Computed values

[EAM (force field)] Pt8Zr in I4/mmm, #139: elastic tensor component C44 = 40.38 GPa, Hill-averaged Poisson ratio = 0.430, polycrystalline longitudinal sound velocity = 3.587 km s⁻¹, polycrystalline transverse sound velocity = 1.259 km s⁻¹, elastic-constant Debye temperature T_D = 169.2 K
[DFT (LDA)] VRh3 in Pm-3m: elastic tensor component C44 = 227.3 GPa, Hill-averaged Poisson ratio = 0.248, polycrystalline longitudinal sound velocity = 6.909 km s⁻¹, polycrystalline transverse sound velocity = 3.997 km s⁻¹, elastic-constant Debye temperature T_D = 561.6 K